Computed values

Compound & Symmetry & System & Theory & Remark & Result \\
\hline
monoclinic ordered Na$_{0.5}$Li$_{0.5}$HS & C2 & V$_{S}^{×}$, 24 atoms/cell & r2SCAN meta-GGA & - & computed largest energy gap near the Fermi level 3.955 eV; computed E$_{gap}$ (HOMO-LUMO) 3.955 eV \\
(0 1 0) orthorhombic ordered W$_{0.5}$Mo$_{0.5}$Ge$_{0.5}$Si$_{1.5}$ surface & Cmcm & d$_{slab}$ = 4.0 Å & r2SCAN meta-GGA & - & workfunction 4.67 eV \\
cubic GaCuHf$_{2}$ & Fm-3m & - & HSE06 hybrid DFT & - & density of states N(E) averaged over approximately E$_{F}$ ± 0.2 eV 0.243 states/eV per atom; average Fermi velocity 4.125 10⁵ m/s \\
(0 1 0) orthorhombic Cu$_{5}$Pd$_{6}$Ge surface & Cmmm & d$_{slab}$ = 18.9 Å & BEEF-vdW & doubtful & density of states N(E) averaged over approximately E$_{F}$ ± 0.2 eV 0.323 states/eV per atom \\
Ni5Pd3Cu4Sn4 & Pmmm & - & MACE-MPA-0 (machine-learned potential) & - & formation energy -0.18 eV atom⁻¹ \\
Pt2CuAl6 & Immm & neutral Al-on-Cu antisite, 36-atom cell, from the pure elements & r2SCAN meta-GGA & - & ΔE$_{f}$ 0.73 eV \\
(1 0 0) anti-K2NiF4-type K$_{4}$OBr$_{2}$ surface & - & d$_{slab}$ = 7.7 Å & DFT (PBEsol) & - & ionisation energy 2.60 eV \\
hexagonal TaTi$_{2}$ & P6/mmm & - & DFT (PBEsol) & - & atomic volume 16.9 Å^3/atom \\
Cu10Sn3 & P63/m & Au substituting for Cu (site 1 of 4), 1 in 20 & PET-OMat-S (machine-learned potential) & - & substitutional energy -0.15 eV \\
tetragonal Al$_{6}$NiRu$_{5}$ & P4/mmm & Fe$_{Ru}$ (site 3 of 3), substituted fraction x = 1/20 & r2SCAN meta-GGA & - & substitutional energy 0.95 eV \\
trigonal ordered W$_{0.5}$Mo$_{0.5}$Ru$_{3}$ & P-3m1 & - & r2SCAN meta-GGA & - & a-axis lattice constant 5.464 Å; cell length c 8.668 Å; mass density 13.13 g/cm^3; average distance from each atom to its closest neighbor 2.677 Å; minimum nearest-neighbour distance 2.676 Å \\
tetragonal NiHf$_{2}$Si$_{2}$ & P4/mbm & V$_{Si}^{×}$, 30-atom host supercell, chemical potentials taken from the elemental phases & SevenNet-0 (machine-learned potential) & - & ΔE$_{f}$ 2.56 eV \\
(1 1 0) tetragonal GaMoO$_{4}$ surface & I4$_{1}$md & d$_{slab}$ = 9.2 Å & r2SCAN meta-GGA & - & density of states N(E) averaged over approximately E$_{F}$ ± 0.2 eV 0.090 states/eV per atom; spin polarization around the Fermi energy 99.79 %; largest local magnetic moment (spin contribution) 0.954 μ_B \\
RhCu2In & P4/mmm & Ag substituting for Rh, 1 in 8 & DFT (PBEsol) & - & density of states N(E) averaged over approximately E$_{F}$ ± 0.4 eV 0.297 states/eV per atom \\
monoclinic ordered CaRhSn$_{0.5}$Si$_{0.5}$N & P2$_{1}$/m & - & HSE06 hybrid DFT & - & formation energy -0.79 eV atom⁻¹ \\
Ta4N5 & I4/m & Sb substituting for Ta, 6.25% Sb & r2SCAN-L & - & density of states N(E) averaged over approximately E$_{F}$ ± 0.4 eV 0.198 states/eV per atom \\